Computed values

Formula & System & Functional & Remark & net Bader charge of the ruthenium atom in the ground state [e] & Bader charge of Ru with the core hole (hole charge included) [e] \\
\hline
Ru(0001)-p(2×2)-O (θ = 1/4, hcp sites) & surface Ru atom (bonded to 9 Ru, and to Cl of the adsorbate; 1.2 Å below the adsorbate-free surface's top heavy atom) beside intact adsorbed SiH2Cl2, surface concentration Γ = 0.99 nm⁻² & r2SCAN on r2SCAN+rVV10 geometries & at best metastable, as a reacted form is lower & 0.06 & -0.22 \\